| compound | symmetry | case | method | remark | result |
|---|---|---|---|---|---|
| ruthenium aluminide | Pm-3m | interstitial O paired with F sitting off-centre in the Ru vacancy, CsCl type structure, 108-site supercell, 5.41 Å apart, sharing no host neighbours, F beside 2 Al, O beside 2 Al and 1 Ru | r2SCAN meta-GGA | not checked against measurements; may include binding to the vacancy beside F | binding energy (positive for attraction) -0.015 eV |
| Mg-Mo co-doped h-BN-like AlN (6.25% Mg, 2.08% Mo of cation sites), constrained to be planar | - | fully relaxed, single Al44Mg3MoN48 SQS | r2SCAN+rVV10 | - | effective coordination number of nitrogen 4.6; mean bond length at N sites 1.952 Å |
| F on O's site in amorphous Ga-Zn oxide (Ga:Zn = 5:1) | - | at an O site originally bonded to Ga at 1.86 Å, Ga at 1.86 Å, Ga at 1.95 Å, Fermi level at the conduction band minimum, against ½F2 and ½O2 | r2SCAN meta-GGA | a learned potential made the glass; not checked against measurements; one site in one model | defect formation energy, q = +1 -0.27 eV; defect formation energy, q = -1 -0.27 eV |
| uncovered (0001) surface of beta-phase Si3N4 | - | etch step *Si + *NH2 + HBr(g) → *Si-Br + NH3(g) (HBr turning NH2 into NH3; once the site has reacted with 2 HBr), computational cell spanning 1.50 nm² in the surface plane | HSE06-D3(BJ)//r2SCAN+rVV10 | not checked against measurements; a ligand bridges two atoms, which the equation doesn't show; the surface is metastable, as it has a lower form | relative energy of the separated products (separated reactants = 0) -0.26 eV |
| zirconium silicate | I41/amd | pair made of a nitrogen-on-oxygen substitution and a phosphorus-on-silicon substitution, charge -2, atom: N with 1 P at 1.57 Å and 2 Zr at 2.12 to 2.16 Å, part of the defect | r2SCAN meta-GGA | - | ground-state Bader charge of N -1.86 e |
| amorphous In-Ga-Zn-O (In:Ga:Zn = 2:1:3) | - | Zn atom (bonded to 4 O; 3.27 Å from the defect) at an O vacancy (charge 0; the missing O was bonded to 1 In, 1 Ga and 1 Zn; nearest metals Ga at 1.7 Å, Zn at 1.7 Å, In at 2.2 Å, In at 3.0 Å and Zn at 3.3 Å) | r2SCAN meta-GGA | not checked against measurements; a learned potential made the glass; with the core hole its sign may differ | initial-state contribution to the Zn 1s binding energy shift from the average over Zn atoms in the defect-free film -0.01 eV; Zn 1s binding energy shift without final-state effects, relative to the same atom in the absence of the defect -0.10 eV |
| bare Pt(111) | - | reaction F* + SiMe3* → SiMe3F (ligand's removal by a reducing agent's fragment; following SiMe3F → SiMe3* + F*; the grafted Si is bonded to one Pt of the surface), 1.07 nm² cell | transition-state theory on rev-vdW-DF2//r2SCAN+rVV10 | not checked against measurements; its electronic state is in doubt | log10 of the rate constant in s⁻¹ at 100 °C 7.6; log10 of the rate constant in s⁻¹ at 200 °C 8.7; log10 of the rate constant in s⁻¹ at 300 °C 9.5; log10 of the rate constant in s⁻¹ at 400 °C 10.0 |
| amorphous gallium-zinc oxide (2:1 Ga:Zn) | - | Ga atom (bonded to 4 O; 2.52 Å from the defect) at an O vacancy (charge +2; the missing O was bonded to 2 Ga and 1 Zn; nearest metals Ga at 2.3 Å, Ga at 2.5 Å, Ga at 2.6 Å, Zn at 3.1 Å and Ga at 3.4 Å) | LAK on r2SCAN geometries | such values missed their lab check; a learned potential made the glass | ⁷¹Ga QCC (C_Q) -11.3 MHz |
| c-indium oxide | - | pair made of a molybdenum-on-indium substitution and a native oxygen interstitial, charge 0, spin 1/2, on the In site with 6 O at a mean 2.19 Å, about C1 symmetry, nucleus: In with 6 O at 2.12 to 2.22 Å, 3.32 Å from the atom with the most spin | HSE06 hybrid DFT | the isotropic part lacks core polarization | smallest-magnitude principal component of the indium-115 hyperfine interaction 115 MHz; intermediate-magnitude principal value of the ¹¹⁵In hyperfine tensor 115 MHz; principal ¹¹⁵In hyperfine coupling constant of largest magnitude 120 MHz |
| bixbyite scandium oxide | - | oxygen vacancy defect, μ_tot(q = +1) = 1 μB, μ_tot(q = 0) = 0 μB | HISS + one-dimensional multiphonon theory with HSE06 coupling | other routes probably dominate; such values missed their lab check badly, and real capture can be far faster | σn (direct multiphonon, 300 K, q = +1) 1.5e-16 cm² |
| Ga vacancy (V_Ga) near the heterojunction of pseudomorphic Al0.25Ga0.75N with GaN(0001) | - | d = 1.0 Å into Al0.25Ga0.75N from interface 2, (000-1) N-face of GaN abutting Al0.25Ga0.75N, NN: 4 N | HSE06 hybrid DFT | one site in one model; a metastable level; the defect moves or rebonds away from this site; a broken-symmetry spin state; this method missed its lab check; includes rebonding | ET,vert(+2→+1) − EV(GaN) 2.67 eV; reorganization energy in the final charge state, q = +2 → +1 2.06 eV; mass-weighted structural difference between the equilibrium geometries in charge states +2 and +1 10.9 amu^½ Å |
| P6₃mc phase of ZnO with 1.39% of its zinc atoms replaced by lutetium (5.9×10²⁰ cm⁻³) | - | neutral dopants in a periodic supercell, undoped r2SCAN lattice parameters, without SOC | r2SCAN meta-GGA | not checked against measurements | Fermi velocity relative to that of the undoped band, corrected for supercell zone folding 1; spectral weight retained by the unfolded band at EF 99 %; Lu contribution to the band at the Fermi level 0.8 %; contribution of the replaced host atom to the band at the Fermi surface before doping 0.6 % |
| SrTiO3–BaZrO3 perovskite superlattice with (111) orientation | - | I-4 structure, 1/1 cation layers per period, no external stress, a ≤ b ≤ c in pseudocubic notation | r2SCAN+rVV10 | this method missed its lab check; its symmetry isn't settled; omits the quantum motion that keeps real SrTiO3 non-polar | a-axis soft-mode frequency 20 cm^-1; soft phonon frequency for polarization along b 20 cm^-1; soft TO mode frequency for E ∥ c 111 cm^-1; relative weight of the soft mode in the phonon part of the permittivity (E ∥ a) 0.46; Δε_soft/ε_ion along b 0.46; relative weight of the soft mode in the phonon part of the permittivity (E ∥ c) 0.36 |
| a-SiO2 surface at a coverage of 4.1 OH/nm² | - | band of the Si-O stretch of OH bonded to Si (mixed with the motion of the slab's own bonds; 4 modes per cell) at the reacting site after the step O-H* + SiMe3(NEt2) → O-SiMe2(NEt2)* + CH4, cell covering 1.5 square nanometres | r2SCAN+rVV10 | one small patch, and a learned potential made the glass; the product may have lower forms | average bond length for the stretching mode 1.615 Å; longitudinal Cartesian force constant between the bonded atoms 27.7 eV/Å²; proportion of the band due to the named motion 60 % |
| O vacancy in the vicinity of the a-SiO2/a-HfO2 interface | - | 5.5 Å from interface 1 on the amorphous SiO2 side | HSE06 hybrid DFT | one site in one model; this method missed its lab check | Et − Ev (+2/0), a-HfO2 1.39 eV |
| amorphous indium-gallium oxide (3:1 In:Ga) | - | Ga atom (bonded to 4 O; 3.24 Å from the defect) at interstitial H (charge -1; as a hydroxyl; nearest metals In at 2.6 Å, In at 2.6 Å, In at 3.0 Å, In at 3.0 Å and Ga at 3.2 Å) | HSE06 on r2SCAN geometries | such values missed their lab check; a learned potential made the glass; it may ionize in a larger cell; metals trap two of the electrons, and in HSE06 such forms are almost never as stable as charge +1; includes a lasting rearrangement of the glass | ⁷¹Ga QCC (C_Q) 26.0 MHz |